r2SCAN+SOC predicts that Ti₂MoNbC₄ in P4mm, tetragonal has a DOS within ~0.2 eV of EF of 0.346 states/eV per atom.

HSE06 predicts that TiIr₇ in Fm3̄m, cubic has a DOS within ~0.2 eV of EF of 0.680 states/eV per atom.

optB88-vdW gives HfTaTi₂N₂ in Pm, monoclinic a DOS within ~0.2 eV of EF of 0.471 states/eV per atom.

SG4 predicts that TiPS in P4/nmm, tetragonal (keeping the ZrPS lattice) has a DOS within ~0.2 eV of EF of 0.525 states/eV per atom.

LDA gives BaSn2Ge2 in I4/mmm a DOS within ~0.2 eV of EF of 0.363 states/eV per atom.

WC predicts that ScTiCo₄ in F4̄3m, cubic (keeping the ScHfCo₄ lattice) has a DOS within ~0.2 eV of EF of 1.347 states/eV per atom, a spin polarization around the Fermi energy of -31.77 % and a largest local magnetic moment (spin contribution) of 0.772 μB.

HSEsol gives Sc₄AuCu₃ in P4/mmm, tetragonal a DOS within ~0.2 eV of EF of 0.544 states/eV per atom.

r2SCAN-L gives SrLaPdIn in F-43m a DOS within ~0.2 eV of EF of 0.844 states/eV per atom and an average electron speed at the Fermi level of 3.861 10⁵ m/s.

HISS gives Ni₃Co₄Ge₂ in P3̄m1, trigonal a DOS within ~0.2 eV of EF of 0.221 states/eV per atom, a spin polarization around the Fermi energy of -12.46 % and a largest local magnetic moment (spin contribution) of 1.961 μB.

rVV10 gives BaZn₂Ge₂ in Fmmm, orthorhombic a DOS within ~0.2 eV of EF of 0.218 states/eV per atom.

r2SCAN gives gold diantimonide in Pnnm, orthorhombic (keeping the PdSb₂ lattice) a DOS within ~0.2 eV of EF of 0.434 states/eV per atom.

r2SCAN predicts that HfInTe₂ in R3̄m, rhombohedral has a DOS within ~0.2 eV of EF of 0.506 states/eV per atom, an average electron speed at the Fermi level of 5.350 10⁵ m/s, an unscreened plasma energy averaged over polarisation directions of 3.688 eV, a Drude plasma frequency for light polarized in the basal plane of 4.356 eV, a c-axis Drude plasma frequency of 1.687 eV and a direction-averaged resistivity scaling figure of merit (ρ0λ) of 22.44 10⁻¹⁶ Ω m².

HSE06 gives SnSeTe in P3̄m1, trigonal (keeping the PtSeTe lattice) a DOS within ~0.2 eV of EF of 0.287 states/eV per atom.

HSE06 predicts that Mg₂Sc₂Pd in I4/mmm, tetragonal has a DOS within ~0.2 eV of EF of 0.393 states/eV per atom.

HISS+SOC predicts that D022 TaAl3 in I4/mmm (-1% biaxial strain in the (001) plane) has a DOS within ~0.2 eV of EF of 0.101 states/eV per atom, an energy relative to the unstrained structure of 3.635 meV/atom and an average in-plane stress (tensile positive) of -3.839 GPa.

OFR2 predicts that Ti2V2GeSi in P4mm has a DOS within ~0.2 eV of EF of 0.566 states/eV per atom.